Compound; Case; Method; Remark; Length of the shortest adsorbate-to-surface W-Pd bond [Å]
adsorbed WCl5 on bare Pd(111); coverage 0.95 per nm², intact; vdW-DF2; the program warned about an electronic state; 2.69